DFT results

PW91 gives NbGe2 (Pnma) a D(E) averaged from about 0.4 eV below to about 0.4 eV above E_F of 0.555 states/eV per atom. GGA-PBEsol gives Co2Ni6Si3Ge (P3m1) (at 10 GPa) a D(E) averaged from about 0.4 eV below to about 0.4 eV above E_F of 0.598 states/eV per atom. GGA-PBE gives GaAl2Sb3 (P-3m1) a D(E) averaged from about 0.4 eV below to about 0.4 eV above E_F of 0.550 states/eV per atom. r²SCAN gives Ta2V3Si (P63/mmc) ((0001)-plane biaxial strain: +4.5%) a D(E) averaged from about 0.4 eV below to about 0.4 eV above E_F of 0.967 states/eV per atom and an average in-plane stress (σ_xx + σ_yy)/2 (tensile > 0) of 9.517 GPa. DFT-LDA predicts that Mo3VS8 (Pmm2) ((010)-plane biaxial strain: +1%) has a D(E) averaged from about 0.4 eV below to about 0.4 eV above E_F of 0.242 states/eV per atom. DFT-LDA predicts that TiSn3S4Se4 (C2/m) ((010)-plane biaxial strain: +3%) has a D(E) averaged from about 0.4 eV below to about 0.4 eV above E_F of 0.336 states/eV per atom, a ΔE vs. the undeformed cell of 9.183 meV/atom and an average in-plane stress (σ_xx + σ_yy)/2 (tensile > 0) of 1.990 GPa. GFN1-xTB (tight binding) gives TaW3S8 (Cm) ((100)-plane biaxial strain: +2%) a D(E) averaged from about 0.4 eV below to about 0.4 eV above E_F of 0.346 states/eV per atom, a ΔE vs. the undeformed cell of 8.997 meV/atom and an average in-plane stress (σ_xx + σ_yy)/2 (tensile > 0) of 4.135 GPa. PW91 gives HfTa3Si4 (Pmma) (at 6 GPa) a D(E) averaged from about 0.4 eV below to about 0.4 eV above E_F of 0.393 states/eV per atom. GGA-PBE gives MoNbAl4 (P2) (at 7.5 GPa) a D(E) averaged from about 0.4 eV below to about 0.4 eV above E_F of 0.744 states/eV per atom. GGA-PBEsol gives Ta2NbMoCo8 (P3m1) (uniaxially strained by -1.6% along [0001]) a D(E) averaged from about 0.4 eV below to about 0.4 eV above E_F of 1.473 states/eV per atom, a spin polarisation of the electronic states near the Fermi level of -10.29 % and a highest spin moment of any atom of 1.079 Bohr magnetons. r²SCAN gives HfZr5N6 (Cm) ((001)-plane biaxial strain: -2.4%) a D(E) averaged from about 0.4 eV below to about 0.4 eV above E_F of 0.228 states/eV per atom. vdW-DF-cx gives Sn3CGe2 (Cm) a D(E) averaged from about 0.4 eV below to about 0.4 eV above E_F of 0.174 states/eV per atom. r²SCAN gives B13P2 (R-3m) (at 8 GPa) a D(E) averaged from about 0.4 eV below to about 0.4 eV above E_F of 0.186 states/eV per atom. r²SCAN predicts that MoSi2C3 (P3m1) ((0001)-plane biaxial strain: +1.5%) has a D(E) averaged from about 0.4 eV below to about 0.4 eV above E_F of 0.323 states/eV per atom. GGA-PBE gives CoNiGe4 (P4/nmm) (constrained to the CoNiSi4 lattice) a D(E) averaged from about 0.4 eV below to about 0.4 eV above E_F of 0.268 states/eV per atom. r²SCAN predicts that WMo3N2 (C2/m) (+2% (010) biaxial strain, out-of-plane dimension fixed) has a D(E) averaged from about 0.4 eV below to about 0.4 eV above E_F of 0.553 states/eV per atom, a ΔE vs. the undeformed cell of 18.96 meV/atom and an average in-plane stress (σ_xx + σ_yy)/2 (tensile > 0) of 12.27 GPa. DFT-LDA gives Nb2WCN2 (Amm2) a D(E) averaged from about 0.4 eV below to about 0.4 eV above E_F of 0.135 states/eV per atom. r²SCAN predicts that L12 Pt3Mn (ferromagnetic) has a D(E) averaged from about 0.4 eV below to about 0.4 eV above E_F of 0.671 states/eV per atom, a spin polarisation of the electronic states near the Fermi level of 13.46 % and a highest spin moment of any atom of 4.055 Bohr magnetons. Experimentally, Pt3Mn (Cu3Au type, Pm-3m) has an ordered moment of 3.64 μB (for Mn). WC predicts that RbOs2O6 (Fd-3m) ((001)-plane biaxial strain: +3%) has a D(E) averaged from about 0.4 eV below to about 0.4 eV above E_F of 0.618 states/eV per atom. DFT-LDA gives HfZrAlN3 (P3m1) (constrained to the HfZrCrN3 lattice) a D(E) averaged from about 0.4 eV below to about 0.4 eV above E_F of 0.192 states/eV per atom. GGA-PBEsol predicts that HfTiN2 (P3m1) (-0.5% uniaxial strain along [1-100]) has a D(E) averaged from about 0.4 eV below to about 0.4 eV above E_F of 0.346 states/eV per atom, a ΔE vs. the undeformed cell of 0.380 meV/atom and a uniaxial tensile stress (negative in compression) of -2.114 GPa. r2SCAN+rVV10 predicts that Nb2Mo2Se5Te3 (Pm) (uniaxially strained by +0.8% along [001]) has a D(E) averaged from about 0.4 eV below to about 0.4 eV above E_F of 0.379 states/eV per atom, a ΔE vs. the undeformed cell of 0.120 meV/atom and a uniaxial tensile stress (negative in compression) of 0.370 GPa. GGA-PBEsol gives PtSi (Pnma) (constrained to the NiSi lattice) a D(E) averaged from about 0.4 eV below to about 0.4 eV above E_F of 0.197 states/eV per atom. r²SCAN gives Ga3Al3N5Sb (Cm) (remark: doubtful) a D(E) averaged from about 0.4 eV below to about 0.4 eV above E_F of 0.106 states/eV per atom. GGA-PBE predicts that hexagonal Ta5Si3 (P63/mcm) (+2% biaxial strain in the (0001) plane) has a D(E) averaged from about 0.4 eV below to about 0.4 eV above E_F of 0.670 states/eV per atom, a ΔE vs. the undeformed cell of 17.82 meV/atom and an average in-plane stress (σ_xx + σ_yy)/2 (tensile > 0) of 8.536 GPa. r²SCAN gives HfZr3Ti2N6 (Amm2) ((001)-plane biaxial strain: -3%) (remark: doubtful) a D(E) averaged from about 0.4 eV below to about 0.4 eV above E_F of 0.325 states/eV per atom. GGA-PBEsol gives Nb4AlC3 (P63/mmc) (-1.5% uniaxial strain along [1-100]) a D(E) averaged from about 0.4 eV below to about 0.4 eV above E_F of 0.286 states/eV per atom, a ΔE vs. the undeformed cell of 3.489 meV/atom and a uniaxial tensile stress (negative in compression) of -5.793 GPa. GGA-PBEsol gives W4GaS8 (F-43m) ((001)-plane biaxial strain: +0.75%) (remark: doubtful: the average over energy may be far from the value at the Fermi level itself, and can even change the other way) a D(E) averaged from about 0.4 eV below to about 0.4 eV above E_F of 0.374 states/eV per atom. WC predicts that LiCo6B4 (P-6m2) (remark: doubtful: the average over energy may be far from the value at the Fermi level itself, and can even change the other way) has a D(E) averaged from about 0.4 eV below to about 0.4 eV above E_F of 0.811 states/eV per atom. optB86b-vdW gives Sn4Si4C5Ge3 (Pm) ((100)-plane biaxial strain: -2.25%) a D(E) averaged from about 0.4 eV below to about 0.4 eV above E_F of 0.151 states/eV per atom. r²SCAN predicts that Sc3HfCu8 (R3m) has a D(E) averaged from about 0.4 eV below to about 0.4 eV above E_F of 0.754 states/eV per atom. r2SCAN+rVV10 predicts that Ir3CuAl12 (Pmm2) (at 10 GPa) has a D(E) averaged from about 0.4 eV below to about 0.4 eV above E_F of 0.216 states/eV per atom.